According to LAK on r²SCAN geometries, an O atom (bonded to 2 In, 1 Ga and 1 Zn; 2.98 Å from the defect) at an O vacancy holding one H (charge +1; as H on metal; the missing O was bonded to 1 In, 1 Ga and 1 Zn; nearest metals In at 1.7 Å, Ga at 2.1 Å, Zn at 2.2 Å, Zn at 2.8 Å and Ga at 3.0 Å) in InGaZnO4 quenched into the amorphous state at 3 K ps⁻¹ (remark: such values missed their lab check; a learned potential made the glass) has a quadrupole coupling C_Q of ¹⁷O of 3.32 MHz.